Computed values

PBEsol run on Co₂PtPd [P4/mmm] finished: density of states within about 0.4 eV of the Fermi level = 1.196 states/eV per atom, spin polarisation near the Fermi level = -64.41 %, largest spin moment on one atom = 1.921 μB
r2SCAN-L run on PdNb2Te6 [C2/m] finished: density of states within about 0.4 eV of the Fermi level = 0.334 states/eV per atom